Relaxed structures from a DFT study of interstitial Cr in Al8SbAs7 (F-43m)

They can include metastable forms and reference structures, such as a clean host or a free molecule. Learned potentials proposed many of the starting structures, and made any amorphous part.

A periodic cell (Al32As28CrSb4, charge +4, atomic moments summing to 2.2 μB), relaxed in r2SCAN:
65
Lattice="0 11.485 0 -11.485 0 0 0 0 11.485" pbc="T T T"
Sb -0.017 0 0.022
As -2.839 2.822 0.036
As -8.63 8.627 0.02
Al -4.302 1.306 1.44
Cr -4.274 4.318 1.425
Al -1.289 4.302 1.44
Al -10.05 7.164 1.432
Al -7.169 10.054 1.431
Al -9.975 1.505 1.503
Al -7.318 4.249 1.497
Al -4.222 7.316 1.506
Al -1.504 9.982 1.503
As -11.452 8.632 2.846
As -11.475 2.848 2.905
As -5.745 2.848 2.888
As -2.837 5.708 2.913
As -8.62 5.76 2.886
As -5.766 8.61 2.886
As -8.622 11.462 2.864
As -2.857 11.471 2.901
Al -9.974 4.248 4.247
Al -1.421 1.412 4.331
Al -7.305 1.477 4.287
Al -7.184 7.168 4.326
Al -1.426 7.349 4.287
Al -4.235 9.98 4.252
Al -10.058 10.062 4.328
Al -4.303 4.308 4.431
As -11.482 0 5.748
Sb -0.021 5.726 5.742
As -8.615 8.617 5.725
Sb -5.755 11.481 5.734
As -2.858 2.847 5.756
As -8.628 2.888 5.772
As -5.758 5.751 5.758
As -2.888 8.613 5.764
Al -10.057 1.419 7.171
Al -7.175 4.321 7.173
Al -4.322 7.169 7.174
Al -9.993 7.273 7.223
Al -7.264 10.001 7.228
Al -1.423 10.061 7.16
Al -4.239 1.507 7.25
Al -1.503 4.249 7.251
As -8.617 0.015 8.612
As -11.454 2.899 8.597
As -5.776 2.864 8.623
As -8.634 5.727 8.601
As -2.868 5.767 8.617
As -5.722 8.644 8.586
As -0.024 8.619 8.607
As -2.89 11.46 8.611
Al -1.427 1.46 9.879
Al -4.214 4.232 9.917
Al -7.333 7.369 9.859
Al -9.994 10.002 9.956
Al -7.189 1.415 10.063
Al -10.051 4.314 10.066
Al -1.417 7.178 10.051
Al -4.322 10.052 10.063
Sb -5.844 5.807 11.427
As -8.622 2.859 11.471
As -11.468 5.758 11.471
As -2.861 8.614 11.465
As -5.759 11.47 11.478

A periodic cell (Al32As28CrSb4, charge +4, atomic moments summing to 3.2 μB), relaxed in r2SCAN:
65
Lattice="0 11.485 0 -11.485 0 0 0 0 11.485" pbc="T T T"
As -2.854 2.815 0.031
As -8.625 8.619 0.024
Sb -0.026 11.48 0.01
Al -1.314 4.31 1.438
Cr -4.263 4.354 1.39
Al -10.056 7.162 1.435
Al -7.163 10.055 1.433
Al -4.318 1.313 1.452
Al -9.949 1.511 1.508
Al -7.302 4.242 1.504
Al -4.218 7.314 1.514
Al -1.508 9.977 1.507
As -11.459 8.628 2.848
As -5.735 2.85 2.892
As -0.005 2.843 2.896
As -2.85 5.714 2.933
As -8.62 5.759 2.881
As -5.766 8.609 2.883
As -8.624 11.456 2.863
As -2.861 11.468 2.897
Al -9.957 4.246 4.249
Al -1.432 1.408 4.335
Al -7.288 1.472 4.285
Al -7.177 7.168 4.327
Al -1.433 7.342 4.291
Al -4.238 9.984 4.258
Al -10.064 10.058 4.326
Al -4.319 4.295 4.43
Sb -5.752 -0.001 5.736
Sb -0.02 5.726 5.737
As -8.615 8.619 5.722
As 0.001 11.483 5.747
As -2.861 2.849 5.759
As -8.626 2.878 5.762
As -5.757 5.751 5.76
As -2.891 8.618 5.766
Al -10.061 1.422 7.168
Al -4.241 1.501 7.249
Al -7.171 4.313 7.168
Al -4.319 7.167 7.174
Al -9.972 7.272 7.23
Al -7.255 10.007 7.226
Al -1.423 10.065 7.166
Al -1.506 4.248 7.25
As -8.614 0.022 8.607
As -11.459 2.899 8.596
As -5.772 2.864 8.617
As -8.632 5.719 8.602
As -2.867 5.768 8.617
As -5.719 8.649 8.579
As -0.022 8.619 8.615
As -2.893 11.463 8.612
Al -1.436 1.473 9.892
Al -4.22 4.235 9.913
Al -7.324 7.373 9.853
Al -9.961 10.004 9.966
Al -7.177 1.416 10.061
Al -10.058 4.314 10.067
Al -1.42 7.174 10.058
Al -4.322 10.055 10.066
Sb -5.858 5.809 11.418
As -8.62 2.862 11.464
As -11.474 5.755 11.475
As -2.866 8.612 11.462
As -5.757 11.469 11.479

A periodic cell (Al32As28CrSb4, charge +2, atomic moments summing to 3.3 μB), relaxed in r2SCAN:
65
Lattice="0 11.485 0 -11.485 0 0 0 0 11.485" pbc="T T T"
As -2.854 2.858 0
Sb -5.753 5.729 0.026
As -8.623 8.627 0
Al -4.293 1.424 1.408
Al -7.342 4.14 1.43
Al -1.417 4.292 1.407
Al -10.058 7.188 1.408
Al -4.129 7.351 1.411
Al -7.189 10.063 1.407
Al -10.013 1.468 1.506
Al -1.468 10.014 1.501
As -2.873 0.006 2.866
As -5.732 2.882 2.872
As -0.004 2.873 2.87
As -8.601 5.749 2.873
As -2.881 5.73 2.868
Cr -5.719 5.764 2.87
As -11.475 8.609 2.865
As -5.751 8.598 2.869
As -8.607 11.477 2.87
Al -1.409 1.407 4.302
Al -7.252 1.485 4.265
Al -9.997 4.23 4.266
Al -1.482 7.254 4.262
Al -4.228 9.998 4.263
Al -10.074 10.073 4.303
Al -4.193 4.187 4.403
Al -7.295 7.287 4.404
As -11.482 0 5.743
As -8.621 2.86 5.749
As -5.738 5.743 5.676
Sb 0 5.739 5.742
As -2.856 8.625 5.743
Sb -5.742 11.483 5.742
As -2.811 2.807 5.798
As -8.675 8.67 5.798
Al -10.058 1.423 7.178
Al -7.189 4.292 7.154
Al -4.288 7.194 7.152
Al -1.422 10.06 7.173
Al -4.258 1.473 7.262
Al -1.474 4.254 7.261
Al -10.009 7.223 7.263
Al -7.228 10.007 7.261
As -8.615 0.008 8.612
As -11.473 2.867 8.612
As -5.748 2.889 8.615
As -8.592 5.733 8.615
As -2.886 5.751 8.61
As -5.731 8.597 8.61
As -0.002 8.621 8.61
As -2.861 11.479 8.609
Al -7.17 1.416 10.034
Al -1.483 1.487 9.982
Al -4.214 4.224 9.999
Al -10.066 4.311 10.034
Al -1.408 7.166 10.025
Al -7.257 7.267 9.998
Al -9.995 9.999 9.983
Al -4.315 10.073 10.026
As -8.666 2.815 11.435
As -2.807 8.673 11.414
Sb -11.483 0 11.476
As -5.739 0.001 11.477
As -11.481 5.743 11.477

A periodic cell (Al32As28CrSb4, atomic moments summing to 3.7 μB), relaxed in r2SCAN:
65
Lattice="0 11.485 0 -11.485 0 0 0 0 11.485" pbc="T T T"
Sb -11.482 0 0.002
Al -4.287 1.434 1.424
Al -7.322 4.159 1.435
Al -1.433 4.286 1.426
Al -10.046 7.194 1.424
Al -4.163 7.318 1.432
Al -7.194 10.048 1.426
Al -9.996 1.486 1.515
Al -1.488 9.994 1.509
As -2.869 0.011 2.867
As -5.717 2.866 2.871
As -0.004 2.873 2.87
Cr -5.748 5.735 2.879
As -2.864 5.731 2.866
As -8.615 5.764 2.871
As -11.47 8.612 2.867
As -5.75 8.617 2.866
As -8.609 11.477 2.869
Al -7.25 1.498 4.246
Al -9.983 4.232 4.247
Al -1.496 7.251 4.245
Al -4.231 9.986 4.245
Al -1.422 1.419 4.301
Al -10.063 10.06 4.301
Al -4.201 4.199 4.382
Al -7.282 7.28 4.383
As -11.481 0.001 5.746
As -8.607 2.874 5.745
As -5.738 5.743 5.723
Sb 0.001 5.741 5.737
As -2.862 8.618 5.744
Sb -5.742 11.483 5.737
As -2.818 2.818 5.792
As -8.663 8.664 5.792
Al -10.043 1.438 7.176
Al -7.183 4.299 7.177
Al -4.295 7.187 7.171
Al -1.435 10.046 7.178
Al -4.253 1.476 7.261
Al -1.478 4.249 7.263
Al -10.005 7.228 7.261
Al -7.232 10.004 7.263
As -8.612 0.016 8.614
As -11.466 2.869 8.613
As -5.745 2.874 8.611
As -8.607 5.736 8.611
As -2.871 5.753 8.609
As -5.728 8.611 8.609
As -0.006 8.618 8.611
As -2.863 11.475 8.612
Al -7.17 1.424 10.037
Al -1.49 1.492 9.978
Al -4.223 4.227 9.975
Al -10.058 4.311 10.037
Al -1.423 7.169 10.034
Al -7.255 7.258 9.975
Al -9.989 9.992 9.978
Al -4.312 10.058 10.034
As -8.656 2.826 11.435
As -2.826 8.655 11.429
As -5.739 0 11.482
As -2.858 2.865 11.476
As -11.481 5.743 11.483
Sb -5.742 5.741 11.46
As -8.616 8.624 11.476

A periodic cell (Al32As28CrSb4, charge +1, atomic moments summing to 3.9 μB), relaxed in r2SCAN with forces of up to 0.15 eV/Å left:
65
Lattice="0 11.485 0 -11.485 0 0 0 0 11.485" pbc="T T T"
As -5.739 0 0.004
As -2.862 2.866 0.004
As -11.481 5.742 0.004
As -8.615 8.619 0.004
Al -4.3 1.43 1.425
Al -7.309 4.172 1.4
Al -1.426 4.301 1.425
Al -10.052 7.181 1.425
Al -4.162 7.32 1.397
Al -7.18 10.055 1.425
Al -10.007 1.475 1.502
Al -1.472 10.01 1.498
Cr -5.736 5.747 2.822
As -2.867 0.005 2.869
As -5.738 2.88 2.872
As -0.002 2.869 2.873
As -8.601 5.743 2.872
As -2.877 5.742 2.87
As -11.477 8.614 2.869
As -5.74 8.605 2.87
As -8.613 11.479 2.871
Al -1.413 1.411 4.306
Al -7.246 1.492 4.257
Al -9.989 4.235 4.258
Al -1.491 7.248 4.256
Al -4.234 9.991 4.257
Al -10.07 10.068 4.306
Al -4.234 4.234 4.412
Al -7.248 7.247 4.412
Sb 0.001 5.741 5.732
As -11.483 11.484 5.748
Sb -5.741 11.484 5.733
As -2.826 2.823 5.779
As -8.614 2.867 5.754
As -5.74 5.742 5.762
As -2.864 8.617 5.752
As -8.658 8.656 5.78
Al -10.054 1.427 7.177
Al -4.258 1.473 7.247
Al -7.185 4.296 7.187
Al -1.473 4.255 7.245
Al -10.009 7.222 7.247
Al -4.296 7.185 7.184
Al -7.227 10.008 7.246
Al -1.427 10.053 7.176
As -8.612 0.004 8.611
As -11.478 2.869 8.61
As -5.745 2.865 8.615
As -8.616 5.737 8.615
As -2.862 5.747 8.612
As -11.484 8.616 8.61
As -5.734 8.619 8.611
As -2.865 11.482 8.61
Al -7.167 1.41 10.04
Al -1.49 1.492 9.987
Al -4.224 4.227 9.977
Al -10.071 4.314 10.039
Al -1.407 7.165 10.036
Al -7.255 7.258 9.976
Al -9.989 9.992 9.987
Al -4.316 10.074 10.036
As -8.659 2.823 11.434
Sb -5.736 5.747 11.438
As -2.815 8.666 11.423
Sb -11.481 0.001 11.475

A periodic cell (Al32As28CrSb4, charge +3, atomic moments summing to 2.7 μB), relaxed in r2SCAN:
65
Lattice="0 11.485 0 -11.485 0 0 0 0 11.485" pbc="T T T"
Sb -0.006 0 0.013
As -2.848 2.812 0.03
As -8.63 8.628 0.019
Al -1.306 4.3 1.445
Cr -4.246 4.36 1.386
Al -10.052 7.162 1.435
Al -7.176 10.058 1.433
Al -4.317 1.316 1.454
Al -9.98 1.488 1.499
Al -7.305 4.238 1.506
Al -4.225 7.308 1.507
Al -1.502 9.985 1.494
As -11.459 8.631 2.848
As -11.473 2.846 2.899
As -5.732 2.852 2.893
As -2.848 5.715 2.935
As -8.62 5.755 2.886
As -5.766 8.607 2.876
As -8.617 11.47 2.866
As -2.859 11.463 2.896
Al -1.432 1.417 4.328
Al -7.288 1.458 4.288
Al -9.979 4.247 4.257
Al -7.182 7.168 4.324
Al -1.425 7.339 4.297
Al -4.256 9.985 4.254
Al -10.054 10.062 4.321
Al -4.317 4.29 4.429
As -11.484 0.002 5.744
Sb -5.745 0 5.745
Sb -0.005 5.732 5.743
As -8.615 8.618 5.727
As -2.859 2.849 5.767
As -8.617 2.88 5.76
As -5.756 5.75 5.76
As -2.891 8.62 5.76
Al -10.054 1.426 7.167
Al -4.255 1.491 7.246
Al -7.177 4.314 7.172
Al -1.501 4.252 7.244
Al -4.318 7.167 7.174
Al -9.996 7.272 7.225
Al -7.257 10.007 7.223
Al -1.426 10.064 7.166
As -8.614 0.019 8.611
As -11.459 2.898 8.598
As -5.766 2.869 8.622
As -8.632 5.727 8.602
As -2.863 5.765 8.618
As -5.719 8.647 8.582
As -0.017 8.622 8.608
As -2.891 11.47 8.611
Al -1.425 1.449 9.892
Al -4.224 4.238 9.919
Al -7.329 7.372 9.858
Al -1.419 7.18 10.05
Al -9.995 10.006 9.958
Al -7.182 1.422 10.062
Al -10.052 4.311 10.068
Al -4.318 10.055 10.063
Sb -5.859 5.805 11.423
As -8.621 2.859 11.476
As -11.474 5.755 11.475
As -2.863 8.611 11.465
As -5.756 11.47 11.48

A periodic cell (Al32As28CrSb4, charge +2, atomic moments summing to 3.2 μB), relaxed in r2SCAN with forces of up to 0.11 eV/Å left:
65
Lattice="0 11.485 0 -11.485 0 0 0 0 11.485" pbc="T T T"
As -2.925 2.84 -0.001
Sb -5.762 5.727 0.017
As -0.013 5.74 0
As -8.635 8.607 0.021
As -5.768 11.464 0.009
Sb -0.033 11.471 0.015
Al -1.456 4.277 1.336
Al -9.907 1.413 1.437
Al -4.351 1.403 1.44
Al -10.074 7.168 1.434
Al -4.299 7.279 1.45
Al -7.189 10.035 1.44
Al -7.254 4.24 1.51
Al -1.515 9.971 1.511
As -0.033 2.785 2.827
As -5.783 2.836 2.874
As -8.64 5.746 2.876
As -2.95 5.728 2.868
As -5.773 8.596 2.889
As -0.009 8.599 2.877
As -8.624 11.45 2.905
As -2.918 11.454 2.869
Al -9.966 4.216 4.228
Cr -1.398 4.318 4.245
Al -1.474 1.321 4.322
Al -7.266 1.477 4.273
Al -4.433 4.279 4.33
Al -7.192 7.154 4.326
Al -1.509 7.271 4.266
Al -10.081 10.03 4.329
Al -4.28 9.968 4.262
As -8.604 8.623 5.74
As -2.927 2.838 5.757
As -8.654 2.861 5.773
As -5.783 5.734 5.771
As -2.908 8.602 5.772
Sb -5.757 11.479 5.754
As -0.015 11.457 5.761
Sb -11.449 5.809 5.865
Al -10.082 1.407 7.195
Al -7.201 4.298 7.194
Al -4.346 7.159 7.196
Al -1.452 10.035 7.182
Al -4.298 1.436 7.305
Al -1.522 4.229 7.302
Al -9.88 7.306 7.334
Al -7.239 9.993 7.262
As -0.012 2.849 8.631
As -5.778 2.86 8.623
As -2.907 5.738 8.63
As -5.756 8.602 8.63
As -0.03 8.602 8.628
As -2.877 11.45 8.637
As -8.633 11.482 8.625
As -8.612 5.715 8.657
Al -1.517 1.478 9.999
Al -4.285 4.235 9.995
Al -7.242 7.234 10.022
Al -9.994 9.984 10.004
Al -7.188 1.409 10.063
Al -10.081 4.294 10.066
Al -1.456 7.152 10.059
Al -4.339 10.039 10.066
As -8.615 2.877 11.477
As -2.873 8.611 11.476

A periodic cell (Al32As28CrSb4, charge +1, atomic moments summing to 3.7 μB), relaxed in r2SCAN with forces of up to 0.12 eV/Å left:
65
Lattice="0 11.485 0 -11.485 0 0 0 0 11.485" pbc="T T T"
As -5.738 0.024 0
Sb -0.001 0.013 0.005
As -2.878 2.889 0.013
Sb -5.751 5.765 0.007
Al -4.319 1.454 1.438
Al -1.44 4.326 1.434
Al -10.049 7.203 1.367
Al -7.168 10.083 1.427
Al -10.003 1.514 1.498
Al -7.201 4.211 1.459
Al -4.25 7.25 1.497
Al -1.563 10.058 1.455
As -8.57 5.747 2.833
As -0.027 8.686 2.819
As -8.6 0.033 2.86
As -2.885 0.039 2.887
As -5.733 2.887 2.888
As -0.013 2.893 2.872
As -2.871 5.754 2.871
As -5.733 8.65 2.86
Al -7.238 1.516 4.261
Al -1.432 1.453 4.319
Al -10.001 4.248 4.26
Al -4.309 4.333 4.319
Cr -10.047 7.237 4.304
Al -7.106 7.204 4.311
Al -1.512 7.247 4.259
Al -4.247 10.011 4.258
Al -10.046 10.139 4.308
Sb -5.749 0.012 5.743
As -2.896 2.869 5.744
As -0.009 0.025 5.754
As -8.614 2.894 5.756
Sb -0.096 5.663 5.841
As -5.735 5.756 5.755
As -2.869 8.636 5.754
As -8.56 8.685 5.772
Al -10.061 1.455 7.177
Al -7.175 4.327 7.181
Al -4.309 7.192 7.177
Al -1.442 10.076 7.183
Al -4.27 1.496 7.252
Al -1.59 4.176 7.334
Al -10.002 7.246 7.259
Al -7.197 10.057 7.309
As -8.629 0.039 8.629
As -2.879 0.011 8.623
As -11.483 2.873 8.64
As -5.756 2.888 8.62
As -8.614 5.75 8.615
As -2.896 5.766 8.641
As -5.732 8.621 8.627
As -0.013 8.636 8.611
Al -1.508 1.499 10.011
Al -4.269 4.256 10.011
Al -7.242 7.249 9.991
Al -10.001 10.009 9.99
Al -7.177 1.451 10.063
Al -10.06 4.334 10.059
Al -1.434 7.193 10.054
Al -4.317 10.071 10.059
As -8.63 2.883 11.477
As -0.014 5.757 11.482
As -2.883 8.623 11.476
As -8.601 8.651 11.477

A periodic cell (Al32As28CrSb4, charge +1, atomic moments summing to 3.7 μB), relaxed in r2SCAN with forces of up to 0.16 eV/Å left:
65
Lattice="0 11.485 0 -11.485 0 0 0 0 11.485" pbc="T T T"
As -8.651 2.866 0.006
As -2.897 2.86 0.002
Sb -5.783 5.728 0.001
As -0.03 5.722 0.008
Al -4.35 1.469 1.435
Al -1.466 4.293 1.434
Al -10.092 7.156 1.439
Al -7.272 10.036 1.43
Cr -4.336 10.059 1.421
Al -10.02 1.475 1.497
Al -7.268 4.233 1.504
Al -4.27 7.177 1.507
Al -1.476 9.972 1.511
As -2.867 0.029 2.919
As -5.777 2.86 2.886
As -0.028 2.863 2.862
As -8.652 5.728 2.868
As -2.89 5.711 2.887
As -5.816 8.57 2.912
As -0.021 8.585 2.891
As -8.652 11.467 2.883
Al -7.274 1.477 4.251
Al -10.02 4.228 4.255
Al -4.344 4.293 4.316
Al -1.523 7.212 4.26
Al -10.087 10.035 4.317
Al -4.278 9.958 4.298
Al -1.414 1.471 4.36
Al -7.255 7.112 4.364
As -2.909 2.863 5.747
Sb -5.779 11.473 5.746
As -8.646 2.851 5.75
As -5.767 5.721 5.753
Sb -0.029 5.72 5.751
As -8.652 8.605 5.75
As -2.894 8.582 5.761
As -0.027 11.465 5.751
Al -10.089 1.421 7.179
Al -4.279 1.476 7.238
Al -1.526 4.231 7.246
Al -7.213 4.291 7.174
Al -10.018 7.213 7.245
Al -4.347 7.158 7.184
Al -7.268 9.975 7.242
Al -1.467 10.037 7.174
As -5.77 2.865 8.606
As -0.027 2.856 8.617
As -8.643 5.715 8.617
As -2.912 5.729 8.615
As -5.777 8.592 8.616
As -0.029 8.61 8.606
As -8.651 11.471 8.609
As -2.896 11.47 8.609
Al -7.256 1.471 10.005
Al -1.529 1.484 9.987
Al -4.281 4.233 9.998
Al -1.415 7.117 10.004
Al -7.276 7.217 9.99
Al -10.022 9.976 9.993
Al -4.349 10.039 10.004
Al -10.088 4.294 10.053
As -5.824 0.028 11.448
As -2.864 8.568 11.447
As -8.661 8.585 11.48
Sb -0.032 11.477 11.478

A periodic cell (Al32As28CrSb4, charge +2, atomic moments summing to 3.2 μB), relaxed in r2SCAN:
65
Lattice="0 11.485 0 -11.485 0 0 0 0 11.485" pbc="T T T"
As -5.743 0.023 0.002
As -2.879 2.887 0.02
Sb -5.748 5.761 0.003
Al -10.046 7.194 1.347
Al -4.321 1.451 1.436
Al -1.438 4.322 1.435
Al -7.165 10.079 1.423
Al -1.564 10.08 1.446
Al -9.995 1.517 1.488
Al -7.203 4.222 1.465
Al -4.243 7.254 1.499
As -0.005 8.673 2.816
As -8.595 0.034 2.852
As -2.885 0.036 2.892
As -5.733 2.889 2.884
As -0.017 2.879 2.866
As -2.871 5.743 2.884
As -8.596 5.758 2.851
As -5.73 8.647 2.855
Al -9.978 4.206 4.244
Al -1.534 7.289 4.242
Al -7.23 1.516 4.255
Al -1.437 1.454 4.322
Al -4.318 4.326 4.326
Al -7.085 7.193 4.302
Al -4.244 10.004 4.256
Al -10.049 10.182 4.306
Cr -10.092 7.255 4.371
Sb -5.735 0.017 5.737
As -2.893 2.873 5.742
As -8.554 8.682 5.746
As -0.017 0.029 5.759
As -8.604 2.878 5.761
Sb -0.084 5.63 5.806
As -5.739 5.75 5.758
As -2.872 8.636 5.767
Al -10.064 1.455 7.178
Al -7.174 4.321 7.182
Al -4.314 7.183 7.178
Al -1.446 10.082 7.188
Al -4.267 1.504 7.258
Al -1.603 4.172 7.35
Al -9.974 7.291 7.272
Al -7.176 10.086 7.315
As -8.636 0.035 8.627
As -2.882 0.012 8.626
As -11.483 2.871 8.638
As -5.76 2.887 8.623
As -8.629 5.741 8.61
As -2.9 5.769 8.644
As -5.735 8.616 8.622
As -0.025 8.629 8.611
Al -1.514 1.504 10.012
Al -4.266 4.248 10.011
Al -7.244 7.253 9.987
Al -9.997 10.001 9.986
Al -7.176 1.451 10.065
Al -10.07 4.326 10.062
Al -1.436 7.181 10.059
Al -4.318 10.078 10.063
Sb -11.48 0.014 11.479
As -8.625 2.891 11.476
As -0.016 5.749 11.483
As -8.6 8.647 11.474
As -2.877 8.619 11.478

A periodic cell (Al32As28CrSb4, charge +3, atomic moments summing to 2.7 μB), relaxed in r2SCAN:
65
Lattice="0 11.485 0 -11.485 0 0 0 0 11.485" pbc="T T T"
As -2.911 2.86 0.012
As -0.021 5.717 0.033
As -8.619 8.569 0.009
Sb -0.034 11.445 0.008
As -5.766 11.461 0.034
Al -4.33 1.43 1.426
Al -9.888 1.595 1.379
Al -1.483 4.282 1.418
Al -10.051 7.154 1.424
Al -1.63 9.86 1.413
Al -7.199 9.996 1.419
Al -7.221 4.262 1.515
Al -4.302 7.18 1.518
Cr -11.469 -0.001 2.842
As -5.759 2.84 2.884
As -0.049 2.766 2.903
As -8.643 5.724 2.884
As -2.889 5.707 2.888
As -5.775 8.59 2.889
As -0.006 8.659 2.897
As -8.715 11.431 2.9
As -2.83 11.474 2.898
Al -7.275 1.505 4.273
Al -9.976 4.206 4.273
Al -4.359 4.308 4.327
Al -7.175 7.121 4.327
Al -1.549 7.228 4.273
Al -4.257 9.931 4.273
Al -1.569 1.496 4.484
Al -9.983 9.912 4.487
Sb -0.032 5.71 5.721
Sb -5.771 11.45 5.722
As -0.025 11.458 5.742
As -8.626 2.855 5.781
As -2.961 2.907 5.823
As -5.764 5.717 5.766
As -8.575 8.519 5.824
As -2.908 8.575 5.785
Al -10.05 1.428 7.197
Al -7.186 4.295 7.196
Al -4.346 7.136 7.204
Al -1.482 10 7.198
Al -4.304 1.456 7.268
Al -1.514 4.254 7.275
Al -10.026 7.175 7.269
Al -7.231 9.971 7.274
As -5.771 2.848 8.622
As -0.014 2.845 8.627
As -8.633 5.709 8.623
As -2.897 5.728 8.633
As -5.754 8.588 8.63
As -0.034 8.586 8.634
As -2.893 11.449 8.634
As -8.637 11.467 8.631
Al -7.162 1.396 10.044
Al -1.554 1.518 9.993
Al -4.279 4.229 9.989
Al -10.086 4.318 10.044
Al -7.25 7.203 9.987
Al -9.965 9.924 9.993
Al -1.454 7.123 10.061
Al -4.361 10.03 10.059
As -8.558 2.924 11.421
As -2.959 8.526 11.448
Sb -5.76 5.723 11.477

A periodic cell (Al32As28CrSb4, charge +2, atomic moments summing to 3.2 μB), relaxed in r2SCAN:
65
Lattice="0 11.485 0 -11.485 0 0 0 0 11.485" pbc="T T T"
As -2.877 2.836 0.034
As -8.649 2.868 0.035
Sb -5.771 5.722 0.03
As -0.014 5.729 0.024
As -8.618 8.591 0.041
As -2.883 8.595 0.007
As -5.751 11.461 0.029
Sb -0.011 11.472 0.014
Al -4.33 1.408 1.454
Al -10.007 1.475 1.525
Al -7.249 4.223 1.524
Al -1.437 4.299 1.45
Al -10.072 7.156 1.455
Al -4.245 7.216 1.506
Al -7.182 10.038 1.455
Al -1.492 9.96 1.499
As -0.02 2.845 2.892
As -5.737 2.858 2.896
As -8.608 5.742 2.884
As -2.878 5.716 2.883
As -5.76 8.589 2.881
As -0.004 8.594 2.89
As -8.628 11.45 2.897
As -2.858 11.483 2.866
Al -7.257 1.5 4.23
Al -10.052 4.301 4.212
Al -4.146 9.893 4.179
Al -1.443 1.409 4.334
Al -4.318 4.306 4.322
Al -7.187 7.166 4.335
Al -1.494 7.208 4.257
Al -10.076 10.028 4.333
As -2.891 2.857 5.741
As -5.743 5.742 5.748
Sb -5.699 11.344 5.691
As -8.678 2.889 5.769
Sb -0.024 5.72 5.775
As -8.642 8.588 5.754
As -2.862 8.575 5.772
As -0.024 11.459 5.755
Al -10.158 1.413 7.212
Cr -7.135 1.466 7.165
Al -7.195 4.41 7.206
Al -4.33 7.163 7.194
Al -1.445 10.035 7.189
Al -4.223 1.52 7.278
Al -1.516 4.224 7.255
Al -10.022 7.227 7.258
Al -7.265 9.914 7.272
As -2.875 5.744 8.615
As -5.748 8.588 8.647
As -0.032 8.597 8.63
As -2.901 11.448 8.624
As -5.768 2.911 8.69
As -0.031 2.865 8.652
As -8.654 5.739 8.653
As -8.661 11.459 8.66
Al -1.519 1.469 10.008
Al -7.252 7.224 10.023
Al -10.083 4.297 10.086
Al -4.179 4.306 10.078
Al -1.442 7.155 10.08
Al -10.042 9.918 10.057
Al -4.33 10.028 10.082
Al -7.21 1.414 10.162

A periodic cell (Al32As28CrSb4, charge +2, atomic moments summing to 3.3 μB), relaxed in r2SCAN with forces of up to 0.15 eV/Å left:
65
Lattice="0 11.485 0 -11.485 0 0 0 0 11.485" pbc="T T T"
As -5.77 0.024 0.016
Sb -0.022 0.018 0.01
As -8.641 2.877 0.003
As -2.899 2.89 0.015
Sb -5.773 5.741 0.024
As -0.032 5.752 0.01
As -8.658 8.625 0.027
As -2.884 8.628 0.014
Al -4.349 1.476 1.426
Al -1.459 4.323 1.435
Al -10.118 7.191 1.432
Al -7.228 10.09 1.422
Al -10.027 1.514 1.498
Al -7.255 4.221 1.497
Al -4.254 7.231 1.488
Al -1.483 9.992 1.492
As -2.83 0.087 2.815
As -8.711 5.69 2.819
As -8.655 0.012 2.87
As -5.765 2.876 2.916
As -0.037 2.888 2.874
As -2.894 5.748 2.874
As -5.782 8.628 2.858
As -0.021 8.628 2.913
Al -4.183 10.102 4.111
Al -7.299 1.495 4.244
Al -7.312 7.074 4.186
Al -1.436 1.469 4.331
Al -10.054 4.242 4.273
Al -4.318 4.337 4.311
Al -1.545 7.24 4.251
Al -10.072 10.088 4.319
As -8.58 8.619 5.745
Cr -5.754 8.635 5.664
As -0.03 0.009 5.758
As -8.64 2.886 5.764
As -2.906 2.885 5.752
As -5.77 5.812 5.755
Sb -0.035 5.777 5.761
As -2.971 8.628 5.776
Sb -5.781 11.47 5.768
Al -10.096 1.452 7.188
Al -1.496 4.237 7.247
Al -7.228 4.341 7.204
Al -1.471 10.088 7.206
Al -4.243 1.496 7.271
Al -4.274 7.099 7.339
Al -10.003 7.234 7.266
Al -7.322 10.048 7.394
As -2.894 0.008 8.649
As -5.779 2.882 8.599
As -0.018 2.876 8.636
As -8.651 5.743 8.648
As -0.036 8.624 8.607
As -8.689 0.051 8.678
As -2.847 5.7 8.681
As -5.768 8.614 8.681
Al -1.518 1.511 10.016
Al -4.293 4.237 10.016
Al -7.296 7.22 10.046
Al -10.048 9.988 10.019
Al -7.197 1.459 10.075
Al -10.089 4.313 10.079
Al -1.439 7.191 10.079
Al -4.319 10.082 10.101

A periodic cell (Al32As28CrSb4, charge +1, atomic moments summing to 3.7 μB), relaxed in r2SCAN:
65
Lattice="0 11.485 0 -11.485 0 0 0 0 11.485" pbc="T T T"
Al -4.296 1.413 1.391
Al -1.422 4.287 1.391
Al -10.047 7.158 1.395
Al -7.164 10.037 1.393
Al -9.989 1.478 1.46
Al -7.227 4.229 1.457
Al -4.238 7.218 1.454
Al -1.485 9.981 1.458
As -5.729 2.846 2.824
As -11.481 2.856 2.834
As -8.616 5.721 2.824
As -2.851 5.726 2.824
As -11.478 8.593 2.827
As -5.726 8.606 2.824
As -8.596 11.471 2.825
As -2.86 11.477 2.833
Al -7.223 1.476 4.21
Al -9.985 4.227 4.21
Al -4.247 4.241 4.22
Al -7.165 7.155 4.213
Al -1.482 7.218 4.213
Al -4.235 9.98 4.206
Al -10.088 10.083 4.218
Al -1.42 1.412 4.27
As -8.611 2.843 5.702
As -2.853 2.846 5.703
Sb -11.481 5.715 5.697
As -5.684 5.684 5.656
As -8.643 8.641 5.667
As -2.853 8.608 5.699
As -11.477 11.471 5.705
Sb -5.724 11.474 5.696
Al -10.05 1.413 7.137
Al -7.164 4.234 7.135
Cr -7.16 7.15 7.125
Al -4.239 7.155 7.137
Al -1.42 10.039 7.133
Al -4.241 1.474 7.197
Al -1.485 4.232 7.198
Al -10.044 7.224 7.204
Al -7.233 10.041 7.204
As -8.621 0.001 8.592
As -11.48 2.848 8.57
As -5.731 2.844 8.583
As -8.647 5.683 8.616
As -2.853 5.721 8.588
As -5.692 8.639 8.609
As -0.007 8.611 8.59
As -2.855 11.468 8.566
Al -7.165 1.412 10.02
Al -1.488 1.475 9.958
Al -4.241 4.228 9.957
Al -7.232 7.223 10.011
Al -1.422 7.155 10.021
Al -9.994 9.984 9.965
Al -10.095 4.237 10.066
Al -4.248 10.083 10.063
As -2.862 2.855 11.449
As -2.854 8.594 11.449
As -8.6 2.846 11.451
As -11.479 5.728 11.453
Sb -5.727 5.718 11.457
As -8.617 8.611 11.461
Sb -11.482 11.477 11.455
As -5.735 11.471 11.451
